Simulation summary

r2SCAN gives V4W3Cr [P4/mmm] a density of states within about 0.4 eV of the Fermi level of 0.911 states/eV per atom.
HSE06 gives a neutral V_Y center (site 1 of 2) in yttrium gallium telluride Y6GaTe5 [C2/m] (36-atom cell) a density of states within about 0.4 eV of the Fermi level of 0.316 states/eV per atom.